Simulation summary

r²SCAN gives Ti3MoCo2SiGe2 [Pm] a near-Fermi-level density of states (DOS, window half-width ≈ 0.4 eV) of 0.558 states/eV per atom.
PBEsol predicts that the (100) surface of SrFeCoSi2 [I-4m2] (11.9 Å film) has a near-Fermi-level density of states (DOS, window half-width ≈ 0.2 eV) of 0.653 states/eV per atom, a spin polarization near the Fermi level of -9.42 % and a maximum local spin moment of 1.781 μB.
PBEsol predicts that a (100)-oriented surface of Sc3NiZn2 [Cmmm] (film 11.6 angstroms in thickness) has a vacuum work function of 3.6 eV.
r2SCAN+D3(BJ) predicts that a 2D form of NbTe3 [Cmcm] (1-layer) has a cleaving energy of 0.5 J/m^2.
PBEsol predicts that Rb2LiCdF6 [Fm-3m] has a compression modulus of 44 GPa.
r²SCAN gives a silver dopant on a potassium site in Rb2KRhF6 [Fm-3m] (1-in-4 replacement) a substitution energy of 3.7 eV.
PBEsol gives a cerium dopant on an yttrium site in ThSi2-type yttrium disilicide (1-in-10 replacement) a substitution energy of -0.3 eV.
HSE06+D3(BJ) predicts that a 2D form of W3Mo2S5Se5 [Cm] (1-layer) (remark: doubtful: it includes the strain energy of another functional's geometry) has a formation energy per atom of -0.7 eV/atom.
LDA predicts that a (11-20)-oriented surface of HgZn2S2Se [R3m] (film 5.9 angstroms in thickness) has a calculated minimum vertical band gap of 1.945 eV.
r²SCAN gives Zr3Ir2NiZnAl2 [Amm2] an a-axis length of 3.367 Å, a lattice constant b of 12.36 Å, a c-axis lattice parameter of 7.211 Å, a theoretical density of 9.251 g cm⁻³, a mean distance to the closest neighbouring atom of 2.615 Å and a minimum nearest-neighbour distance of 2.438 Å.
LDA gives a (100)-oriented surface of Mg3Ir2Cu [Cmmm] (film 6.4 angstroms in thickness) a vacuum work function of 4.1 eV.
HSE12s gives Sr2Ag2Ge [C2/c] a calculated energy band gap of 0.0 eV.
PBEsol gives Fe6GaGe [P-6m2] a near-Fermi-level density of states (DOS, window half-width ≈ 0.4 eV) of 0.799 states/eV per atom, a spin polarization near the Fermi level of -10.99 % and a maximum local spin moment of 2.154 μB.
PBEsol gives InAlSb2 [Cm] a near-Fermi-level density of states (DOS, window half-width ≈ 0.2 eV) of 0.424 states/eV per atom.
r²SCAN predicts that HgZn4SSe4 [F222] has a cell volume per atom of 23 Å^3/atom.
HSE06 predicts that the (010) surface of ZrSSe [Pnma] (3.8 Å film) has a conduction band minimum below the vacuum level of 4.3 eV.